First-principles data

Task: estimate the hybrid DFT (HSE06) result for a neutral In antisite on the Al site (In_{Al}) (site 2 of 3) in monoclinic Al3GaIn3P7 (space group Cm, no. 8) (42-atom cell, μi = μi(pure element)) (remark: doubtful: it includes the strain energy of another functional's geometry).
Answer: E_form 0.70 eV

Q: What does SevenNet-l3i5+D3(BJ) (machine-learned potential) give for the neutral Cu interstitial (Cu_{i}) in monoclinic GaIn3Se2Te2 (space group Pm, no. 6) (32-atom cell, μi = μi(pure element))?
A: The E_form is 0.90 eV.